Simulation summary

r²SCAN+rVV10 predicts that K3GdCl6 [R-3] has a hole effective mass in the ab plane of 6.8 mₑ and a hole effective mass along c of 2.6 mₑ.
r2SCAN meta-GGA predicts that chromium dinitride [#187] has a hole effective mass in the ab plane of 0.78 mₑ and a hole effective mass along c of 0.49 mₑ.
r²SCAN+rVV10 predicts that Sb$_{2}$Te$_{2}$O$_{7}$ [#12] has an a-axis hole effective mass of 0.87 mₑ, a b-axis hole effective mass of 1.4 mₑ and a hole effective mass m$_{h}$* normal to the (001) plane of 20 mₑ.
r²SCAN+rVV10 predicts that NbH10C4OS2Cl3 [P1] has a m$_{h}$* at 16° from [110] of 3.9 mₑ, a m$_{h}$* at 17° from [1$\bar{1}$0] of 14 mₑ and a hole effective mass at 11° from the c* axis of 48 mₑ.
r2SCAN meta-GGA gives Y$_{2}$Cu$_{2}$O$_{5}$ [#12] a b-axis hole effective mass of 0.38 mₑ, a hole effective mass at 17° from the c* axis of 4.0 mₑ and a hole effective mass at 17° from the a axis of 28 mₑ.
r²SCAN+U gives Ag3UI2Br6 [C2/m, no. 12] a b-axis hole effective mass of 0.80 mₑ, a hole effective mass m$_{h}$* at 18° from the (100) normal of 1.3 mₑ and a hole effective mass at 18° from the c axis of 3.5 mₑ.
r2SCAN meta-GGA gives RbK(OH)$_{2}$ [#87] a hole effective mass in the ab plane of 11 mₑ and a hole effective mass along c of 19 mₑ.
r²SCAN+U predicts that Ca$_{2}$MnO$_{3}$ [#139] has a hole effective mass in the ab plane of 3.9 mₑ and a hole effective mass along c of 2.6 mₑ.
r²SCAN+U gives BaCo$_{2}$Sn$_{4}$O$_{11}$ [#15] a b-axis hole effective mass of 1.4 mₑ and an a-axis hole effective mass of 4.2 mₑ.
r2SCAN meta-GGA gives PTO [#15] a hole effective mass at 3° from the a axis of 0.92 mₑ, a b-axis hole effective mass of 2.1 mₑ and a hole effective mass at 3° from the c* axis of 2.6 mₑ.
r²SCAN+rVV10 predicts that CsPCl4 [C2/m] has a hole effective mass at 19° from the c axis of 3.1 mₑ, a hole effective mass m$_{h}$* at 19° from the (100) normal of 6.9 mₑ and a b-axis hole effective mass of 12 mₑ.
r²SCAN+rVV10 gives K$_{3}$LiCe$_{2}$S$_{6}$ [#12] a hole effective mass at 2° from the a axis of 2.5 mₑ, a b-axis hole effective mass of 2.7 mₑ and a hole effective mass at 2° from the c* axis of 24 mₑ.
r²SCAN+rVV10 predicts that Cs$_{2}$U$_{2}$PuTe$_{6}$ [#12] has a b-axis hole effective mass of 2.0 mₑ and an a-axis hole effective mass of 3.5 mₑ.
r²SCAN+rVV10 predicts that Bi(TeO$_{3}$)I [#14] has a hole effective mass at 4° from the c axis of 1.1 mₑ, a b-axis hole effective mass of 8.4 mₑ and a hole effective mass m$_{h}$* at 4° from the (100) normal of 11 mₑ.
r²SCAN+rVV10 gives thallium tetrachloroaluminate [#62] an a-axis hole effective mass of 1.2 mₑ, a hole effective mass along c of 3.6 mₑ and a b-axis hole effective mass of 7.5 mₑ.
r2SCAN meta-GGA gives Cs$_{2}$PbF$_{8}$ [#12] a b-axis hole effective mass of 13 mₑ and a m$_{h}$* at 23° from [101] of 28 mₑ.
r²SCAN+U+rVV10 gives TlNiRuCl$_{6}$ [#149] a hole effective mass in the ab plane of 9.4 mₑ and a hole effective mass along c of 9.7 mₑ.
r²SCAN+rVV10 predicts that Na$_{2}$MnSnS$_{4}$ [#5] has a b-axis hole effective mass of 3.5 mₑ, a hole effective mass at 10° from the c axis of 7.2 mₑ and a hole effective mass m$_{h}$* at 10° from the (100) normal of 9.9 mₑ.
r2SCAN meta-GGA gives NH$_{4}$RbBr$_{2}$ [#141] a hole effective mass in the ab plane of 3.5 mₑ and a hole effective mass along c of 4.0 mₑ.
r²SCAN+rVV10 gives C$_{38}$H$_{38}$O$_{4}$ [#2] an effective mass of holes in the [1$\bar{1}$1] direction of 1.5 mₑ, a m$_{h}$* at 29° from [10$\bar{1}$] of 2.5 mₑ and a m$_{h}$* at 16° from [011] of 42 mₑ.
r2SCAN meta-GGA predicts that SrZn$_{2}$AsN [#63] has an a-axis hole effective mass of 0.080 mₑ, a hole effective mass along c of 0.54 mₑ and a b-axis hole effective mass of 3.0 mₑ.
r²SCAN+rVV10 predicts that MnSbSe$_{2}$Br [#62] has a b-axis hole effective mass of 1.0 mₑ, a hole effective mass along c of 1.5 mₑ and an a-axis hole effective mass of 2.8 mₑ.
r²SCAN+rVV10 predicts that C$_{12}$H$_{19}$Cl$_{2}$N$_{3}$OPd [#2] has a hole effective mass at 6° from the b axis of 20 mₑ.
r²SCAN+rVV10 gives UO$_{2}$(C$_{2}$O$_{4}$)·3H$_{2}$O [#14] a m$_{h}$* at 25° from [101] of 1.4 mₑ, a m$_{h}$* at 7° from [10$\bar{1}$] of 14 mₑ and a b-axis hole effective mass of 31 mₑ.